First-principles data

monoclinic Ti4CoSe8 in C2/m, monoclinic | r²SCAN | formation energy -1.21 eV/atom
Ti3MnPd4 in P4/mmm | r²SCAN | formation energy -0.51 eV/atom
CaMgPd2Si2 in P-3m1 | PET-OMAD-S (machine-learned potential) | formation energy -0.72 eV/atom
cubic MgCoIrSn in F-43m, cubic | PBEsol | formation energy -0.22 eV/atom
hexagonal Cr2ZnN in P63/mmc, hexagonal | LDA | formation energy -0.41 eV/atom
orthorhombic Ga3AlPBi3 in Pmm2, orthorhombic | rSCAN (remark: doubtful: it includes the strain energy of another functional's geometry) | formation energy -0.11 eV/atom
orthorhombic TiPt3Ag2 in Cmmm, orthorhombic | HSE06 | formation energy -0.48 eV/atom
triclinic Zn2CrS4 in P1, triclinic | rev-vdW-DF2 (remark: not the ground state) | formation energy -0.54 eV/atom